DFT results

1. ordered ZnSe₀.₈Te₀.₂ (R3m): PBEsol elastic Debye temperature θ_D 261.5 K